Simulation summary

Within PBE0@PBE, rhombohedral Sb2Te3 (R-3m) (under +3% of biaxial strain in the (0001) plane) (remark: doubtful) is found to have a calculated energy gap between occupied and unoccupied states of 0.626 eV.
Within PBE+D3(BJ), an atomically thin sheet of GeSSe (P3m1) (1L) (remark: doubtful) is found to have an E_vac − E_VBM of 5.95 eV.